Computed values

Crystal	Case	Theory	Remark	Result
amorphous oxide of In and Ga in the atomic ratio 1:1	O atom (bonded to 2 In and 1 Ga at 1.80 to 2.22 Å), melt-quench model no. 1, without defects	r2SCAN with semicore states	such values missed their lab check; a learned potential made the glass	¹⁷O quadrupole coupling constant (C_Q) 3.85 MHz
amorphous oxide of In and Ga in the atomic ratio 2:1	O atom (bonded to 3 In and 1 Ga at 2.06 to 2.13 Å), melt-quench model no. 2, without defects	r2SCAN with semicore states	such values missed their lab check; a learned potential made the glass	¹⁷O quadrupole coupling constant (C_Q) 1.25 MHz
InGaZnO4 with an amorphous structure	O atom (bonded to 2 In and 2 Ga; 3.66 Å from the defect) at an O vacancy holding one H (charge +1; as H on metal; the missing O was bonded to 3 In and 1 Ga; nearest metals In at 1.9 Å, In at 2.1 Å, Ga at 2.4 Å, In at 2.4 Å and Ga at 3.3 Å)	r2SCAN	such values missed their lab check; a learned potential made the glass; includes a lasting rearrangement of the glass	¹⁷O quadrupole coupling constant (C_Q) -1.41 MHz; quadrupolar asymmetry parameter ηQ 0.78
amorphous In-Ga oxide (In:Ga = 3:1)	O atom (bonded to 3 In and 1 Ga at 1.91 to 2.36 Å), defect-free, quenched sample 1	r2SCAN with semicore states	such values missed their lab check; a learned potential made the glass	¹⁷O quadrupole coupling constant (C_Q) 3.61 MHz